With PW91, we obtain for orthorhombic InTaO₄ (space group Cmmm) a computed lowest direct bandgap of 2.454 eV.
With HSE06@PBE, we obtain for monoclinic Zn₃SSeTe (space group Cm) (uniaxial strain ε = -2.4% along [010]) a computed lowest direct bandgap of 1.737 eV.